Calculated properties

Formula, Symmetry, Case, Method, Remark, Surface formation energy [J/m2], measured
monoclinic Mg4SeTe3 (010) surface, Cm, 9.0 Å thick film, DFT (LDA), doubtful: it includes the strain energy of another functional's geometry, 0.42, -
monoclinic HfTi2 (100) surface, C2/m, 4.8 Å thick film, DFT-r2SCAN, doubtful: it includes the strain energy of another functional's geometry, 1.83, -
tetragonal Mn2As (001) surface, -, 6.3 Å thick film, DFT-r2SCAN, doubtful: it includes the strain energy of another functional's geometry, 0.90, -
BeGePAs, R3m, "(11-20) surface, 3.8 Å film", DFT-PBE, -, 0.58, -
Pb2SnSe2Te, I4/mmm, "(110) surface, 9.2 Å film", MACE-MPA-0 (machine-learned potential), -, 0.21, -
TiZrCN, P4/mmm, "(110) surface, 11.2 Å film", WC, doubtful: it includes the strain energy of another functional's geometry, 1.41, -
trigonal MnZnSe2 (11-20) surface, P3m1, 6.1 Å thick film, DFT-PBEsol, -, 0.42, -
rhombohedral YTaC2 (11-20) surface, R-3m, 9.7 Å thick film, DFT (LDA), -, 2.79, -
γ-TiCu (001) surface, -, 17.5 Å thick film, DFT (LDA), doubtful: it includes the strain energy of another functional's geometry, 2.85, -
B27 TiSi (001) surface, -, 4.9 Å thick film, PET-MAD-S 1.6 (machine-learned potential), -, 2.52, -
orthorhombic InAl2SbAs2 (100) surface, Imm2, 6.3 Å thick film, DFT-r2SCAN, -, 0.69, -
dhcp Ag (0001) surface, -, 7.0 Å thick film, DFT-PBEsol, -, 1.04, Ag (Fm-3m): mean surface energy 1.14 J/m²